PbBi (R-3m) | LAK | mean atomic volume 35 Å^3/atom